1. m-HfO2, Ti_{Hf} center, μ_tot(q = 0) = 0 μB, μ_tot(q = -1) = 1 μB: hybrid DFT (HSE06) (remark: such barriers missed their lab check, and real ones can be far lower) Eb,n (classical, CC diagram, q = 0 before capture) 0.21 eV, Eb (Marcus), electron capture, q = 0 0.22 eV